DFT results

According to WC, In_Sn in SnGeSi10 (P3m1) (1 in 4) has a computed HOMO-LUMO gap of 0.000 eV.
According to SCAN+rVV10, SnCdNaKS4 (I-4) has an average electron effective mass of 0.31 mₑ.
According to PBEsol, TiZr2C2 (C2/m) has a lowest optical phonon frequency at Γ (imaginary shown as negative) of 178.5 cm^-1.
At the WC level, a (11-20)-oriented surface of YCaTeSe (R3m) (8.4 Å film) (remark: doubtful: it includes the strain energy of another functional's geometry) shows a surface energy of 0.83 J/m².
At the WC level, Ge substituting for Ga (5-fold site) in LaZnGa3 (I4mm) (1 in 15) shows a density of electronic states g(E) within roughly 0.4 eV on either side of the Fermi level of 0.298 states/eV per atom.
According to r²SCAN, ordered GeSe0.5Te0.5 (R3m) has a lattice constant a of 4.059 Å and a unit-cell parameter c of 21.61 Å.
According to HSE06, CrMo5W2N8 (P3m1) has a formation enthalpy of -0.25 eV per atom.
At the AK13 level, CaY2O4 (Fd-3m) shows a computed band gap of 5.31 eV.
According to r2SCAN+D3(BJ)+SOC, Zn3PdRh2 (P4/mmm) has a density of electronic states g(E) within roughly 0.2 eV on either side of the Fermi level of 0.377 states/eV per atom.
According to TASK, PdNa2Cl6 (R-3) has an average electron effective mass of 2.33 mₑ.
According to r2SCAN+SOC, a neutral Ga vacancy (5-fold site) in Sr2Pt4Ga3As (C222) (30-atom cell, from the pure elements) (remark: doubtful: it includes the strain energy of another functional's geometry) has a defect formation enthalpy ΔH_f of 2.07 eV.
According to PET-OMAD-S (machine-learned potential), CdHg2Zn2Te5 (C2) has a lowest optical phonon frequency at Γ (imaginary shown as negative) of 27.73 cm^-1.